Pd2HfS6 (space group P3m1) was studied in r2SCAN+rVV10, where its mass per unit volume equals 5.42 g/cm^3, its energy above the lowest-energy combination of other phases equals 81 meV per atom and its atomization energy per atom equals 4.54 eV/atom.

NbSnAlO6 (space group #102) was studied in r²SCAN, where its mass per unit volume equals 5.68 g/cm^3, its energy above the lowest-energy combination of other phases equals 51 meV per atom and its atomization energy per atom equals 5.98 eV/atom.

Within r²SCAN, OsRuReB6 (space group #31) is found to have a mass per unit volume of 11.02 g/cm^3, an energy above the lowest-energy combination of other phases of 35 meV per atom, an atomization energy per atom of 6.89 eV/atom and a DOS at E_F of 0.17 per eV per atom.

ordered CuGa0.4Al0.6O2 (space group #166) was studied in r²SCAN, where its mass per unit volume equals 5.63 g/cm^3, its energy above the lowest-energy combination of other phases equals 11 meV per atom and its atomization energy per atom equals 5.17 eV/atom.

Within r²SCAN, Y2MgHf6O16 (space group R-3) is found to have a mass per unit volume of 8.47 g/cm^3, an energy above the lowest-energy combination of other phases of 47 meV per atom and an atomization energy per atom of 7.47 eV/atom.

Within GGA-PBEsol, 413 MAX phase Ti4AlN3 is found to have a mass per unit volume of 4.89 g/cm^3, an energy above the lowest-energy combination of other phases of -22 meV per atom and a DOS at E_F of 0.15 per eV per atom. Experimentally, Ti4AlN3 (P63/mmc) has a density of 4.7 g/cm³ (413 MAX phase).

Within r²SCAN, Mo6ZrO20 (space group #2) is found to have a mass per unit volume of 4.19 g/cm^3, an energy above the lowest-energy combination of other phases of 25 meV per atom and an atomization energy per atom of 5.78 eV/atom.

CaZrO2 (space group P63/mmc) was studied in r²SCAN, where its mass per unit volume equals 5.40 g/cm^3, its energy above the lowest-energy combination of other phases equals 99 meV per atom and its atomization energy per atom equals 6.34 eV/atom.

AlZr3C3 (space group #194) was studied in GGA-PBEsol, where its mass per unit volume equals 5.78 g/cm^3, its energy above the lowest-energy combination of other phases equals 127 meV per atom and its DOS at E_F equals 0.28 per eV per atom.

Fe2RuTe3Se3 (space group P212121) was studied in r2SCAN+rVV10, where its mass per unit volume equals 8.23 g/cm^3, its energy above the lowest-energy combination of other phases equals 84 meV per atom and its atomization energy per atom equals 3.84 eV/atom.

Within rev-vdW-DF2, BiCa4O3 (space group #194) is found to have a mass per unit volume of 4.99 g/cm^3, an energy above the lowest-energy combination of other phases of 139 meV per atom and a DOS at E_F of 0.18 per eV per atom.

Al2HgO4 (space group #227) was studied in r²SCAN, where its mass per unit volume equals 7.00 g/cm^3 and its atomization energy per atom equals 5.08 eV/atom.

Nb2SiC (space group #194) was studied in r²SCAN, where its mass per unit volume equals 6.74 g/cm^3, its energy above the lowest-energy combination of other phases equals 65 meV per atom, its atomization energy per atom equals 6.90 eV/atom and its DOS at E_F equals 0.30 per eV per atom.

Within r²SCAN, CrTa4Si3 (space group #140) (no spin) is found to have a mass per unit volume of 11.94 g/cm^3, an atomization energy per atom of 6.71 eV/atom and a DOS at E_F of 0.638 per eV per atom.

Within r2SCAN+rVV10, Sn4Au3SiP6 (space group #121) is found to have a mass per unit volume of 7.10 g/cm^3 and an atomization energy per atom of 3.74 eV/atom.

Within r²SCAN, Dy2O2Se (space group #164) is found to have a mass per unit volume of 8.42 g/cm^3 and an energy above the lowest-energy combination of other phases of -98 meV per atom.

Within r²SCAN, Hf6CCl12 (space group R-3) is found to have a mass per unit volume of 5.84 g/cm^3, an energy above the lowest-energy combination of other phases of 99 meV per atom and an atomization energy per atom of 5.06 eV/atom.

Within r²SCAN, Sn4Y9Se10 (space group #12) is found to have a mass per unit volume of 5.70 g/cm^3, an energy above the lowest-energy combination of other phases of 13 meV per atom, an atomization energy per atom of 5.05 eV/atom and a DOS at E_F of 0.22 per eV per atom.

Within r2SCAN+rVV10, ordered WTe0.5S1.5 (space group #8) is found to have a mass per unit volume of 8.13 g/cm^3 and an atomization energy per atom of 5.43 eV/atom.

CdBa4Sb3O12 (space group #229) was studied in GGA-PBEsol, where its mass per unit volume equals 6.96 g/cm^3, its energy above the lowest-energy combination of other phases equals 1 meV per atom and its DOS at E_F equals 0.06 per eV per atom.

Within r2SCAN+rVV10, Be4PoTe3 (space group #215) is found to have a mass per unit volume of 5.64 g/cm^3, an energy above the lowest-energy combination of other phases of 3 meV per atom and an atomization energy per atom of 3.55 eV/atom.

Within HSE, OsRe2V5ThLu7B32 (space group #6) is found to have a mass per unit volume of 9.12 g/cm^3 and an energy above the lowest-energy combination of other phases of 6 meV per atom.

Within r2SCAN+rVV10, Li5Sr3Si4 (space group P-6) is found to have a mass per unit volume of 2.39 g/cm^3, an energy above the lowest-energy combination of other phases of 202 meV per atom, an atomization energy per atom of 2.97 eV/atom and a DOS at E_F of 0.20 per eV per atom.

ordered MgGe0.5Si0.5N2 (space group #31) was studied in r²SCAN, where its mass per unit volume equals 3.83 g/cm^3, its energy above the lowest-energy combination of other phases equals 55 meV per atom and its atomization energy per atom equals 4.89 eV/atom.

PtCaO2 (space group #12) was studied in r²SCAN, where its mass per unit volume equals 8.33 g/cm^3, its energy above the lowest-energy combination of other phases equals 110 meV per atom and its atomization energy per atom equals 5.19 eV/atom.

Within r2SCAN+rVV10, Pt5Te6 (space group R-3m) is found to have a mass per unit volume of 11.20 g/cm^3, an energy above the lowest-energy combination of other phases of 1 meV per atom, an atomization energy per atom of 4.54 eV/atom and a DOS at E_F of 0.35 per eV per atom.

titanium dioxide(B) was studied in r²SCAN, where its mass per unit volume equals 3.72 g/cm^3, its energy above the lowest-energy combination of other phases equals -149 meV per atom and its atomization energy per atom equals 6.78 eV/atom. In experiments on it, the density is 3.73 g/cm³ (TiO2(B), monoclinic). In experiments on TiO2 (phase not stated), the cohesive energy is 6.45 eV per atom (heats of formation).

Within optB86b-vdW, Ba16CuZn3Ga4N16 (space group Pmmm) is found to have a mass per unit volume of 5.57 g/cm^3, an energy above the lowest-energy combination of other phases of 40 meV per atom and a DOS at E_F of 0.31 per eV per atom.

Within rev-vdW-DF2, Ir3Te4 (space group #166) is found to have a mass per unit volume of 11.00 g/cm^3, an energy above the lowest-energy combination of other phases of 191 meV per atom and a DOS at E_F of 0.97 per eV per atom.

VPtO4 (space group #12) was studied in r2SCAN+U, where its mass per unit volume equals 6.81 g/cm^3 and its energy above the lowest-energy combination of other phases equals 69 meV per atom.

Within r²SCAN, MnMo2B2 (space group #127) is found to have a mass per unit volume of 8.36 g/cm^3, an energy above the lowest-energy combination of other phases of -64 meV per atom, an atomization energy per atom of 5.87 eV/atom and a DOS at E_F of 0.33 per eV per atom.

L12 Pt3Zr was studied in r2SCAN+rVV10, where its mass per unit volume equals 17.45 g/cm^3, its energy above the lowest-energy combination of other phases equals 13 meV per atom, its atomization energy per atom equals 7.19 eV/atom and its DOS at E_F equals 0.106 per eV per atom.